Br diffusion along the coincidence interface between Rh (111) and the Al-terminated (0001) face of α-Al$_2$O$_3$ (3:1 lattice match, 30° rotation, strains of -2.2% and -2.2% in Al$_2$O$_3$) was studied in RPBE (remark: the same calculation in r2SCAN missed its lab check; an idealized interface; the cell's two interfaces act on each other across the thin layer), where its substitutional Br energy relative to the most stable Br site there equals 0.48 eV and its energy difference between the substitutional Br–vacancy pair on Rh sites and the most stable state of Br there equals 0.00 eV.